DFT results

r²SCAN+D3(BJ) run on Te3As4 [R-3m, #166], [0001] axis strained uniaxially by +3% (remark: doubtful: the k-mesh, or the interpolation on it, may be too coarse) finished: average DOS within approximately ±0.4 eV of the Fermi level = 0.197 states/eV per atom